DFT (LDA) run on ordered FeSe₀.₂₅Te₀.₇₅ (Fmm2) finished: density of states N(E) averaged over approximately EF ± 0.4 eV = 0.889 states/eV per atom, electron spin polarization in an energy window around EF = -6.08 %, largest atomic spin magnetic moment = 1.774 μ_B
DFT-PBEsol run on Nb2CO (R-3m), neutral N interstitial, 28-atom cell finished: density of states N(E) averaged over approximately EF ± 0.4 eV = 0.318 states/eV per atom
DFT-PBE run on NbZrHfN₃ (P2₁/m) finished: minimum distance between any two atoms = 2.185 angstrom
DFT-r2SCAN run on V₃TiO₈ (Cm) finished: computed VBM–CBM gap = 0.00 eV
DFT-PBEsol run on Ti₃CN₂ (P3̄m1), F_N, 1/8 substitution finished: density of states N(E) averaged over approximately EF ± 0.4 eV = 0.373 states/eV per atom
DFT-PBE run on ordered In₀.₈Al₀.₂P (R3m), (112̄0) face, thickness t = 4.1 Å finished: ionisation energy = 5.55 eV
DFT-PBE run on Al₂NP (P3m1) finished: lowest zone-centre optic mode frequency (negative when imaginary) = 146.5 1/cm
DFT-r2SCAN run on MnP-type PtGe (Pnma) finished: density of states N(E) averaged over approximately EF ± 0.2 eV = 0.236 states/eV per atom
DFT-r2SCAN run on ordered NbW₀.₅Mo₀.₅ (Cmmm), (010) face, thickness t = 4.5 Å finished: vacuum work function = 4.56 eV
DFT-r2SCAN run on TaYC₂ (R3̄m), Nb_Ta, 1/7 substitution finished: density of states N(E) averaged over approximately EF ± 0.4 eV = 0.165 states/eV per atom
rev-vdW-DF2 run on Ti₂Te₂P (R3̄m), freestanding sheet, 2-layer finished: vacuum work function = 5.13 eV
DFT-PBE run on ordered MgS₀.₂₅Te₀.₇₅ (P3m1), Se_Te (site 3 of 3), 1/12 substitution finished: unit cell dimension a = 4.446 angstrom, c = 14.43 angstrom, average distance from the impurity site to the 4 nearest atoms = 2.617 angstrom, change in average atomic volume = -1.598 %
DFT-r2SCAN run on SiGe (C2/c) finished: V/N = 19.6 Å³ per atom
DFT-PBE run on ordered Sn₀.₇₅Si₀.₂₅C (P4̄3m) finished: formation enthalpy = 0.56 eV atom⁻¹
rev-vdW-DF2 run on CrPt3Se8 (P2/m), sheet, 1 layer finished: net magnetization = 0.21 μ_B/atom
DFT-PBE run on Ge3Si3N8 (R3), neutral N vacancy (next to 1 Ge and 2 Si), 28-atom cell finished: total magnetization of the cell = 0.999 μ_B, largest atomic spin magnetic moment = 0.186 μ_B